PBEsol ΔSCF on HSE06 geometries run on a-HfO₂-coated a-SiO₂, Si atom (bonded to 4 O at 1.61 to 1.67 Å; 2.6 Å from the defect's centre; 0.2 Å into the amorphous HfO2 from the interface) at interstitial H (charge +1; 0.9 Å into the amorphous SiO2 from the interface) in a stack (remark: atoms' shifts narrowly missed their lab check; one small model of the interface; the frozen core made Si's shifts 12% too large in test molecules) finished: defect-induced shift in the Si 2p binding energy of the same atom = 0.35 eV, Si 2p initial-state shift referenced to the same atom without the defect = 0.37 eV, final-state (screening) contribution to the Si 2p binding energy shift relative to the same atom in the defect-free structure = -0.02 eV
PBEsol ΔSCF on r2SCAN geometries run on hexagonal La2O3 (P-3m1), Si on La's site next to interstitial H, charge 0, atom: Si with 4 O at 1.65 to 1.68 Å, part of the defect (remark: such values missed their lab check; the frozen core may make Si's shifts 10 to 20% too large) finished: ΔEB(Si 2p) relative to Si_La (q = +1) = -0.05 eV
HSE06 ΔSCF on HSE06+D3(BJ) geometries run on non-crystalline SiO₂ on top of a single MoS₂ monolayer, Si atom (bonded to 3 O at 1.63 to 1.65 Å and 1 Si at 2.43 Å; 1.4 Å from the defect's centre; 7.1 Å into the amorphous SiO2 from the interface) at an O vacancy (charge 0; 7.6 Å into the amorphous SiO2 from the interface) in a stack (remark: atoms' shifts narrowly missed their lab check; one small model of the interface; the frozen core made Si's shifts 12% too large in test molecules) finished: Si 2p BE shift (reference: mean peak position inside the amorphous SiO₂, defect absent) = -0.66 eV
r2SCAN ΔSCF on HSE06 geometries run on Al₂O₃/Si(001), Si atom (bonded to 1 H at 1.67 Å and 4 Si at 2.35 to 2.53 Å; bonded to the added H; 8.4 Å into the Si from the interface) at interstitial H (charge -1; 7.4 Å into the Si from the interface) in a stack (remark: atoms' shifts narrowly missed their lab check; one small model of the interface; the frozen core made Si's shifts 12% too large in test molecules) finished: Si 2p binding energy minus its mean over interior atoms of the silicon without the defect = -0.45 eV
PBEsol ΔSCF on HSE06 geometries run on HfO₂/SiO₂ on (001) Si₀.₇₅Ge₀.₂₅ coherently strained to silicon, Si atom (bonded to 1 H at 1.47 Å, 2 Si at 2.34 to 2.35 Å and 1 Ge at 2.39 Å; bonded to the added H; 4.6 Å into the Si0.75Ge0.25 from the Si0.75Ge0.25/SiO2 interface at the channel's upper face) at a Si vacancy with added 3 H (charge -1; 3.2 Å into the Si0.75Ge0.25 from the Si0.75Ge0.25/SiO2 interface at the channel's upper face) in a stack (remark: atoms' shifts narrowly missed their lab check; one small model of the interface; the alloy is an ordered stand-in; the frozen core made Si's shifts 12% too large in test molecules) finished: defect-induced shift in the Si 2p binding energy of the same atom = -0.42 eV, Si 2p initial-state shift referenced to the same atom without the defect = -0.57 eV, final-state (screening) contribution to the Si 2p binding energy shift relative to the same atom in the defect-free structure = 0.15 eV
PBEsol ΔSCF on HSE06 geometries run on HfO₂/SiO₂ gate stack on Si(001), Si atom (bonded to 3 Si at 2.31 to 2.33 Å and 1 Sb at 2.54 Å; bonded to the added Sb; 2.1 Å into the Si from the Si/SiO2 interface at the channel's upper face) at a Si dangling bond (backed by two Si and one O) with Sb in place of the Si (charge 0; 0.3 Å into the Si from the Si/SiO2 interface at the channel's upper face) in a stack (remark: atoms' shifts narrowly missed their lab check; one small model of the interface; the frozen core made Si's shifts 12% too large in test molecules) finished: Si 2p binding energy minus its mean over interior atoms of the silicon without the defect = -0.32 eV, initial-state part of ΔEB(Si 2p) w.r.t. the mean EB of interior sites in the Si with the defect absent = -0.38 eV, Si 2p XPS shift, screening part (ref. average peak position inside defect-free silicon) = 0.06 eV
r2SCAN ΔSCF on HSE06 geometries run on SiO₂ on Si₀.₇₅Ge₀.₂₅(110) biaxially strained to the Si lattice constant, Si atom (bonded to 3 O at 1.58 to 1.62 Å and 1 Cl at 2.00 Å; bonded to the added Cl; 4.2 Å into the amorphous SiO2 from the interface) at a Si dangling bond (backed by three O) with added Cl (charge 0; 4.6 Å into the amorphous SiO2 from the interface) in a stack (remark: atoms' shifts narrowly missed their lab check; one small model of the interface; the frozen core made Si's shifts 12% too large in test molecules; includes this model's interface dipole) finished: Si 2p BE shift (reference: mean line position inside defect-free Si₀.₇₅Ge₀.₂₅) = 3.77 eV
PBEsol ΔSCF on HSE06 geometries run on Si₂N₂O/Si(001), Si atom (bonded to 2 N at 1.74 to 1.76 Å and 2 Si at 2.29 to 2.43 Å; 1.0 Å from the defect's centre; 2.6 Å into the amorphous Si2N2O from the interface) at an N vacancy (charge -1; 3.2 Å into the amorphous Si2N2O from the interface) in a stack (remark: atoms' shifts narrowly missed their lab check; one small model of the interface; the frozen core made Si's shifts 12% too large in test molecules) finished: defect-induced shift in the Si 2p binding energy of the same atom = -1.25 eV, Si 2p initial-state shift referenced to the same atom without the defect = -0.94 eV, final-state (screening) contribution to the Si 2p binding energy shift relative to the same atom in the defect-free structure = -0.31 eV
r2SCAN ΔSCF run on zinc-blende SiGe (F-43m), Ru_Si, an ordered alloy, charge 0, atom: Si with 4 Ge at 2.40 to 2.41 Å, 3.9 Å from the defect (remark: such values missed their lab check; metastable, as the same atoms form a lower defect; one k-point can split like atoms by about 0.3 eV; the frozen core may make Si's shifts 10 to 20% too large) finished: binding-energy shift of the Si 2p photoemission peak from its position in the defect-free material = -0.09 eV, initial-state component of the silicon 2p XPS chemical shift, referenced to the defect-free host = -0.06 eV, core-hole screening component of the silicon 2p XPS chemical shift vs. the defect-free crystal = -0.03 eV
r2SCAN ΔSCF on HSE06 geometries run on 4H-SiC(11-20) with an overlayer of SiO₂, added Si atom (bonded to 4 Si at 2.15 to 2.16 Å; 6.8 Å into the 4H-SiC from the interface) at Si on C's site (charge 0; 6.8 Å into the 4H-SiC from the interface) in a stack (remark: atoms' shifts narrowly missed their lab check; one small model of the interface; the frozen core made Si's shifts 12% too large in test molecules) finished: Si 2p binding energy shift with respect to the average in the interior of defect-free 4H-SiC = -3.13 eV
r2SCAN ΔSCF run on HfZrO4 (Pc), Si on Hf's site next to Sr on Hf's site, polar orthorhombic phase, Hf and Zr in alternate (001) planes, charge -2, atom: Si with 4 O at 1.66 to 1.72 Å, part of the defect (remark: such values missed their lab check; the frozen core may make Si's shifts 10 to 20% too large) finished: ΔEB(Si 2p) relative to Si_Hf (q = 0) = -0.42 eV, initial-state term of ΔEB(Si 2p) (reference: Si on the Hf site, defect charge 0) = -0.33 eV, final-state screening term in ΔEB(Si 2p) relative to Si_Hf(q = 0) = -0.09 eV
PBEsol ΔSCF on HSE06 geometries run on SiO₂ on Si₀.₅Ge₀.₅(001) biaxially strained to the Si lattice constant, Si atom (bonded to 4 O at 1.53 to 1.69 Å; 1.5 Å from the defect's centre; 4.0 Å into the amorphous SiO2 from the interface) at an O dangling bond (backed by one Si) (charge -1; 5.5 Å into the amorphous SiO2 from the interface) in a stack (remark: atoms' shifts narrowly missed their lab check; one small model of the interface; the alloy is an ordered stand-in; the frozen core made Si's shifts 12% too large in test molecules) finished: defect-induced shift in the Si 2p binding energy of the same atom = -2.59 eV, Si 2p initial-state shift referenced to the same atom without the defect = -2.50 eV, final-state (screening) contribution to the Si 2p binding energy shift relative to the same atom in the defect-free structure = -0.09 eV
HSE06 ΔSCF run on Hf₀.₅Zr₀.₅O₂/SiO₂ gate stack on Si(001), Si atom (bonded to 4 O at 1.60 to 1.70 Å; 2.3 Å from the defect's centre; 2.4 Å into the amorphous SiO2 from the Si/SiO2 interface at the channel's lower face) at interstitial H (charge +1; 2.8 Å into the amorphous SiO2 from the SiO2/Hf0.5Zr0.5O2 interface nearest the channel's lower face) in a stack (remark: atoms' shifts narrowly missed their lab check; one small model of the interface; the frozen core made Si's shifts 12% too large in test molecules) finished: defect-induced shift in the Si 2p binding energy of the same atom = 1.00 eV
r2SCAN ΔSCF run on 4H-SiC, Sc_Si–V_C, 4H polytype, charge -1, on the C site with 4 Si at 1.88 to 1.90 Å and the Si site with 4 C at 1.88 to 1.89 Å, atom: Si with 3 C at 1.90 to 1.91 Å, 1.9 Å from the defect (remark: such values missed their lab check; the ground state's spin is unsure; the frozen core may make Si's shifts 10 to 20% too large) finished: Si 2p core-level shift relative to the same site in the perfect crystal = -1.52 eV, Si 2p XPS chemical shift vs. the mean of all silicon sites in the defect-free crystal = -1.50 eV, initial-state term of ΔEB(Si 2p) (defective minus perfect crystal, same site) = -1.16 eV, screening contribution to the Si 2p binding-energy shift with respect to the corresponding site in the pristine crystal = -0.36 eV
r2SCAN ΔSCF run on sinoite (Si₂N₂O), C_N–V_N, charge +2, atom: Si with 1 O at 1.60 Å, 1 N at 1.68 Å and 1 C at 1.70 Å, 1.7 Å from the defect (remark: such values missed their lab check; the frozen core may make Si's shifts 10 to 20% too large) finished: binding-energy shift of the Si 2p photoemission peak from its position in the defect-free material = 0.56 eV, initial-state component of the silicon 2p XPS chemical shift, referenced to the defect-free host = 0.98 eV, core-hole screening component of the silicon 2p XPS chemical shift vs. the defect-free crystal = -0.42 eV
HSE06 ΔSCF run on SiO2 on Si(110), Si atom (bonded to 1 H at 1.60 Å, 1 O at 1.61 Å and 2 Si at 2.29 to 2.33 Å; bonded to the added H; 1.2 Å into the Si from the interface) at interstitial H (charge +1; 1.7 Å into the Si from the interface) in a stack (remark: atoms' shifts narrowly missed their lab check; one small model of the interface; the frozen core made Si's shifts 12% too large in test molecules) finished: Si 2p binding energy minus its mean over interior atoms of the silicon without the defect = 2.08 eV
HSE06 ΔSCF run on slab of Al₀.₂₅Ga₀.₇₅N with Si₃N₄-covered polar faces, Si atom (bonded to 4 N at 1.68 to 1.88 Å; 2.4 Å from the defect's centre; 4.4 Å into the amorphous Si3N4 from the interface at the N face (000-1) of Al0.25Ga0.75N) at an N vacancy (charge +3; 5.3 Å into the amorphous Si3N4 from the interface at the N face (000-1) of Al0.25Ga0.75N) in a stack (remark: atoms' shifts narrowly missed their lab check; one small model of the interface; includes a wider rearrangement of the stack; atoms move off their sites; the frozen core made Si's shifts 12% too large in test molecules) finished: defect-induced shift in the Si 2p binding energy of the same atom = 1.17 eV